Task: estimate the DFT (r2SCAN) result for a Ga atom (neighbours O at 1.86, 1.89, 1.89 and 1.92 Å; H at 1.80 Å; nearest metal Zn at 2.97 Å; 1.8 Å from the defect) at interstitial H (charge -1; as H on metal; nearest metals Ga at 1.8 Å, Zn at 1.8 Å, Zn at 2.0 Å, Ga at 2.7 Å and In at 3.5 Å) in amorphous InGaZnO4 (cooled at 270 K/ps) (remark: such values missed their lab check; a learned potential made the glass; usually not the lowest form at this charge).
Answer: nuclear quadrupole coupling constant C_Q of ⁷¹Ga 7.8 MHz and asymmetry parameter η of the electric field gradient tensor 0.49